| Compound | System | Method | Remark | Transition level above valence band of Si0.25Ge0.75 (-3/-4) [eV] | Transition level below conduction band of Si0.25Ge0.75 (-3/-4) [eV] | Transition level above valence band of amorphous SiO2 (-3/-4) [eV] | Transition level below conduction band of amorphous SiO2 (-3/-4) [eV] |
|---|---|---|---|---|---|---|---|
| V_Ge near the SiO2/Si0.25Ge0.75(001) interface (Si0.25Ge0.75 strain-relaxed) | 3.3 Å into the Si0.25Ge0.75 from interface 2, at a site bonded to 3 Ge + 1 Si | HSE06 | one site in one model; a metastable level; the defect moves or rebonds away from this site; its rebonding leaves an atom further out short of a bond; not converged with the cell's size; this method missed its lab check | 0.49 | 0.35 | 4.86 | 2.61 |